First-principles data

1. β-SiC, Ni_{Si}, net charge +2 per defect, number density 1 x 10^20/cm^3, scattering by free charge carriers excluded: HSE06 (partly with r2SCAN force constants) + T-matrix and Boltzmann transport (remark: the same calculation in r2SCAN missed its lab check on dopants that give free carriers; the defect's scattering is probably a little low; may not be converged in the phonon mesh; from a small supercell, whose images affect the defect strongly) phonon heat conductivity at a temperature of 200 K 378 W m-1 K-1, phonon heat conductivity at a temperature of 400 K 196 W m-1 K-1, phonon heat conductivity at a temperature of 600 K 139 W m-1 K-1